Calculated properties

Within r2SCAN, Al2HfO5 in No. 63 is found to have a volume per atom of 11.0 Å³ per atom.

Within r2SCAN+rVV10, the (210) surface of Cs2NaSbBr6 in Fm-3m is found to have a surface formation energy of 0.25 J m-2.

Within r2SCAN, with independent particles, Sc2MgGa2 in No. 127 is found to have an imaginary part of the film's refractive index at 365 nm of 1.93 and a Re(ñ) of the film at 365 nm of 2.08.

La2PbSi2 in No. 65 was studied in r2SCAN+rVV10, where its density equals 6.94 g/cm^3, its decomposition energy (negative if stable) equals -23 meV/atom, its E_coh per atom equals 5.03 eV atom⁻¹ and its DOS(EF) equals 0.48 per eV per atom.